First-principles data

r2SCAN predicts that TaO(PO₄) (Imm2, No. 44) has a largest coupling of a longitudinal thickness vibration of 39.9 %, a largest longitudinal piezoelectric strain coefficient of 32.2 pC/N, a largest longitudinal piezoelectric stress coefficient of 5.41 C/m², a largest transverse coefficient e31,f of a clamped film of 4.56 C/m², a largest longitudinal piezoelectric voltage coefficient of 85.3 mV m/N and a largest harvesting figure e31,f²/ε of 66.8 GPa.
r2SCAN gives Li2(BH4)Br (Pna21) a largest coupling of a longitudinal thickness vibration of 1.5 %, a largest longitudinal piezoelectric stress coefficient of 0.16 C/m², a largest transverse coefficient e31,f of a clamped film of 0.26 C/m², a largest harvesting figure e31,f²/ε of 1.1 GPa, a least principal strain coefficient in a field along the polar axis of -5.7 pC/N and a largest coupling of a shear thickness vibration of 3.7 %.
r2SCAN predicts that LiNbO3-type MgTiO₃ (R3c, No. 161) has a largest coupling of a longitudinal thickness vibration of 14.6 %, a largest longitudinal piezoelectric strain coefficient of 18.7 pC/N, a largest longitudinal piezoelectric stress coefficient of 2.87 C/m², a largest transverse coefficient e31,f of a clamped film of 2.28 C/m², a largest longitudinal piezoelectric voltage coefficient of 73.5 mV m/N and a largest harvesting figure e31,f²/ε of 22.0 GPa.
r2SCAN+rVV10 predicts that CsNa₂PS₄ (Pmn2₁, No. 31) has a largest coupling of a longitudinal thickness vibration of 3.4 %, a largest longitudinal piezoelectric stress coefficient of 0.28 C/m², a largest transverse coefficient e31,f of a clamped film of 0.80 C/m², a largest harvesting figure e31,f²/ε of 6.2 GPa and a least principal strain coefficient in a field along the polar axis of -6.1 pC/N.
r2SCAN predicts that BaZnO₂ (P3₁21, No. 152) has a largest coupling of a longitudinal thickness vibration of 3.2 %, a largest longitudinal piezoelectric strain coefficient of 11.4 pC/N, a largest longitudinal piezoelectric stress coefficient of 0.73 C/m², a largest longitudinal piezoelectric voltage coefficient of 85.1 mV m/N, a hydrostatic piezoelectric coefficient of 0.0 pC/N and a largest piezoelectric shear coefficient of 22.9 pC/N.
r2SCAN predicts that Ca₁₃Mg₈Te₇O₄₂ (R3, No. 146) has a largest coupling of a longitudinal thickness vibration of 5.3 %, a largest longitudinal piezoelectric strain coefficient of 13.7 pC/N, a largest longitudinal piezoelectric stress coefficient of 2.62 C/m², a largest transverse coefficient e31,f of a clamped film of 1.09 C/m², a largest longitudinal piezoelectric voltage coefficient of 23.6 mV m/N and a largest harvesting figure e31,f²/ε of 3.5 GPa.
r2SCAN+rVV10 gives K₂TiOF₄ (P4mm, No. 99) a largest coupling of a longitudinal thickness vibration of 31.5 %, a largest longitudinal piezoelectric strain coefficient of 23.3 pC/N, a largest longitudinal piezoelectric stress coefficient of 2.67 C/m², a largest transverse coefficient e31,f of a clamped film of 0.49 C/m², a largest longitudinal piezoelectric voltage coefficient of 121.6 mV m/N and a largest harvesting figure e31,f²/ε of 3.8 GPa.
r2SCAN gives ordered In₀.₅Al₀.₅N (Pna2₁, No. 33) a largest coupling of a longitudinal thickness vibration of 4.3 %, a largest longitudinal piezoelectric strain coefficient of 5.4 pC/N, a largest longitudinal piezoelectric stress coefficient of 1.20 C/m², a largest transverse coefficient e31,f of a clamped film of 0.99 C/m², a largest longitudinal piezoelectric voltage coefficient of 49.4 mV m/N and a largest harvesting figure e31,f²/ε of 9.5 GPa.
r2SCAN predicts that BaGeTeO₆ (P312, No. 149) has a largest coupling of a longitudinal thickness vibration of 0.0 %, a largest longitudinal piezoelectric strain coefficient of 1.0 pC/N, a largest longitudinal piezoelectric stress coefficient of 0.09 C/m², a largest transverse coefficient e31,f of a clamped film of 0.16 C/m², a largest longitudinal piezoelectric voltage coefficient of 11.0 mV m/N and a largest harvesting figure e31,f²/ε of 0.3 GPa.
r2SCAN predicts that MgS3 (Fdd2) has a largest coupling of a longitudinal thickness vibration of 0.3 %, a largest longitudinal piezoelectric strain coefficient of 3.5 pC/N, a largest longitudinal piezoelectric stress coefficient of 0.13 C/m², a largest transverse coefficient e31,f of a clamped film of 0.11 C/m², a largest longitudinal piezoelectric voltage coefficient of 42.0 mV m/N and a largest harvesting figure e31,f²/ε of 0.1 GPa.
r2SCAN predicts that NaDyTi₂O₆ (Pmc2₁, No. 26) has a largest coupling of a longitudinal thickness vibration of 21.4 %, a largest longitudinal piezoelectric strain coefficient of 27.8 pC/N, a largest longitudinal piezoelectric stress coefficient of 4.98 C/m², a largest transverse coefficient e31,f of a clamped film of 3.02 C/m², a largest longitudinal piezoelectric voltage coefficient of 52.7 mV m/N and a largest harvesting figure e31,f²/ε of 17.2 GPa.
r2SCAN gives K₃SbS₄ (R3c, No. 161) a largest coupling of a longitudinal thickness vibration of 6.2 %, a largest longitudinal piezoelectric stress coefficient of 0.32 C/m², a largest transverse coefficient e31,f of a clamped film of 0.41 C/m², a largest harvesting figure e31,f²/ε of 2.3 GPa, a hydrostatic piezoelectric coefficient of 7.7 pC/N and a least principal strain coefficient in a field along the polar axis of -13.3 pC/N.
r2SCAN+rVV10 gives NaSnCl3 (Pna21) a largest coupling of a longitudinal thickness vibration of 27.4 %, a largest longitudinal piezoelectric strain coefficient of 44.1 pC/N, a largest longitudinal piezoelectric stress coefficient of 0.97 C/m², a largest transverse coefficient e31,f of a clamped film of 0.44 C/m², a largest longitudinal piezoelectric voltage coefficient of 320.7 mV m/N and a largest harvesting figure e31,f²/ε of 1.7 GPa.
r2SCAN predicts that Li₂BaSiS₄ (I-42m, No. 121) has a largest coupling of a longitudinal thickness vibration of 0.8 %, a largest longitudinal piezoelectric strain coefficient of 3.7 pC/N, a largest longitudinal piezoelectric stress coefficient of 0.21 C/m², a largest transverse coefficient e31,f of a clamped film of 0.34 C/m², a largest longitudinal piezoelectric voltage coefficient of 47.9 mV m/N and a largest harvesting figure e31,f²/ε of 1.4 GPa.
r2SCAN gives Sr₂SiSeS₃ (P2₁, No. 4) a largest coupling of a longitudinal thickness vibration of 10.7 %, a largest longitudinal piezoelectric strain coefficient of 18.4 pC/N, a largest longitudinal piezoelectric stress coefficient of 0.83 C/m², a largest transverse coefficient e31,f of a clamped film of 0.28 C/m², a largest longitudinal piezoelectric voltage coefficient of 143.1 mV m/N and a largest harvesting figure e31,f²/ε of 0.8 GPa.
r2SCAN predicts that SrMgF₄ (Cmc2₁, No. 36) has a largest coupling of a longitudinal thickness vibration of 6.6 %, a largest longitudinal piezoelectric stress coefficient of 0.87 C/m², a largest transverse coefficient e31,f of a clamped film of 1.72 C/m², a largest harvesting figure e31,f²/ε of 21.8 GPa, a hydrostatic piezoelectric coefficient of 2.1 pC/N and a least principal strain coefficient in a field along the polar axis of -2.1 pC/N.
r2SCAN gives Zr₃SiO₈ (I-42m, No. 121) a largest coupling of a longitudinal thickness vibration of 11.6 %, a largest longitudinal piezoelectric stress coefficient of 2.62 C/m², a largest transverse coefficient e31,f of a clamped film of 9.93 C/m², a largest harvesting figure e31,f²/ε of 161.3 GPa, a hydrostatic piezoelectric coefficient of 0.0 pC/N and a largest coupling of a shear thickness vibration of 85.3 %.
r2SCAN gives Pr6O7Se2 (P31m) a largest coupling of a longitudinal thickness vibration of 4.3 %, a largest longitudinal piezoelectric strain coefficient of 6.7 pC/N, a largest longitudinal piezoelectric stress coefficient of 0.70 C/m², a largest transverse coefficient e31,f of a clamped film of 0.24 C/m², a largest longitudinal piezoelectric voltage coefficient of 60.8 mV m/N and a largest harvesting figure e31,f²/ε of 0.5 GPa.
r2SCAN+rVV10 gives SD-Li₂PO₂N a largest coupling of a longitudinal thickness vibration of 5.3 %, a largest longitudinal piezoelectric strain coefficient of 5.2 pC/N, a largest longitudinal piezoelectric stress coefficient of 0.94 C/m², a largest transverse coefficient e31,f of a clamped film of 0.66 C/m², a largest longitudinal piezoelectric voltage coefficient of 69.5 mV m/N and a largest harvesting figure e31,f²/ε of 6.1 GPa.
r2SCAN gives benitoite-type BaTiGe₃O₉ a largest coupling of a longitudinal thickness vibration of 0.1 %, a largest longitudinal piezoelectric strain coefficient of 1.1 pC/N, a largest longitudinal piezoelectric stress coefficient of 0.11 C/m², a largest transverse coefficient e31,f of a clamped film of 0.15 C/m², a largest longitudinal piezoelectric voltage coefficient of 10.7 mV m/N and a largest harvesting figure e31,f²/ε of 0.2 GPa.
r2SCAN predicts that Li₃BiBr₃Cl₃ (P31m, No. 157) has a largest coupling of a longitudinal thickness vibration of 7.0 % and a largest longitudinal piezoelectric stress coefficient of 0.36 C/m².
r2SCAN gives Rb4Ta3SbO12 (R3m) a largest coupling of a longitudinal thickness vibration of 30.1 %, a largest longitudinal piezoelectric strain coefficient of 42.5 pC/N, a largest longitudinal piezoelectric stress coefficient of 8.30 C/m², a largest transverse coefficient e31,f of a clamped film of 5.84 C/m², a largest longitudinal piezoelectric voltage coefficient of 42.8 mV m/N and a largest harvesting figure e31,f²/ε of 33.2 GPa.
r2SCAN gives SrZnOS (P6₃mc, No. 186) a largest coupling of a longitudinal thickness vibration of 1.8 %, a largest longitudinal piezoelectric strain coefficient of 8.2 pC/N, a largest longitudinal piezoelectric stress coefficient of 0.44 C/m², a largest transverse coefficient e31,f of a clamped film of 0.60 C/m², a largest longitudinal piezoelectric voltage coefficient of 94.2 mV m/N and a largest harvesting figure e31,f²/ε of 4.5 GPa.
r2SCAN gives ScO(OH) (Pmn2₁, No. 31) a largest coupling of a longitudinal thickness vibration of 4.3 %, a largest longitudinal piezoelectric strain coefficient of 4.8 pC/N, a largest longitudinal piezoelectric stress coefficient of 1.17 C/m², a largest longitudinal piezoelectric voltage coefficient of 35.2 mV m/N, a hydrostatic piezoelectric coefficient of 5.0 pC/N and a largest piezoelectric shear coefficient of 5.0 pC/N.
r2SCAN+rVV10 gives ordered Na₀.₅Li₀.₅I (Pna2₁, No. 33) a largest coupling of a longitudinal thickness vibration of 14.9 %, a largest longitudinal piezoelectric stress coefficient of 0.34 C/m², a largest transverse coefficient e31,f of a clamped film of 0.45 C/m², a largest harvesting figure e31,f²/ε of 4.1 GPa and a largest coupling of a shear thickness vibration of 37.5 %.
r2SCAN predicts that Li₂BeH₄ (Pmn2₁, No. 31) has a largest coupling of a longitudinal thickness vibration of 11.9 %, a largest longitudinal piezoelectric strain coefficient of 21.0 pC/N, a largest longitudinal piezoelectric stress coefficient of 0.51 C/m², a largest transverse coefficient e31,f of a clamped film of 0.55 C/m², a largest longitudinal piezoelectric voltage coefficient of 292.0 mV m/N and a largest harvesting figure e31,f²/ε of 4.8 GPa.
r2SCAN gives LiBa(CO3)F (P-6) a largest coupling of a longitudinal thickness vibration of 1.3 %, a largest longitudinal piezoelectric strain coefficient of 7.1 pC/N, a largest longitudinal piezoelectric stress coefficient of 0.34 C/m², a largest longitudinal piezoelectric voltage coefficient of 81.5 mV m/N, a hydrostatic piezoelectric coefficient of 0.0 pC/N and a largest piezoelectric shear coefficient of 14.3 pC/N.
r2SCAN+rVV10 predicts that NaLiZnCl₄ (Pna2₁, No. 33) has a largest coupling of a longitudinal thickness vibration of 18.0 %, a largest longitudinal piezoelectric stress coefficient of 0.47 C/m², a largest transverse coefficient e31,f of a clamped film of 0.55 C/m², a largest harvesting figure e31,f²/ε of 5.9 GPa and a largest coupling of a shear thickness vibration of 32.8 %.
r2SCAN+rVV10 predicts that rhombohedral NaNbO₃ (R3c, No. 161) has a largest coupling of a longitudinal thickness vibration of 32.7 %, a largest longitudinal piezoelectric strain coefficient of 72.7 pC/N, a largest longitudinal piezoelectric stress coefficient of 5.59 C/m², a largest transverse coefficient e31,f of a clamped film of 6.82 C/m², a largest longitudinal piezoelectric voltage coefficient of 85.2 mV m/N and a largest harvesting figure e31,f²/ε of 57.0 GPa.
r2SCAN+rVV10 gives KNaNb₂O₆ (R3, No. 146) a largest coupling of a longitudinal thickness vibration of 49.1 %, a largest longitudinal piezoelectric stress coefficient of 7.63 C/m², a largest transverse coefficient e31,f of a clamped film of 13.41 C/m², a largest harvesting figure e31,f²/ε of 110.7 GPa, a hydrostatic piezoelectric coefficient of 17.8 pC/N and a least principal strain coefficient in a field along the polar axis of 2.6 pC/N.